First-principles data

At the r2SCANh level, Sr₂RuH₆ (Fm3̄m) shows a calculated band gap of 3.4 eV.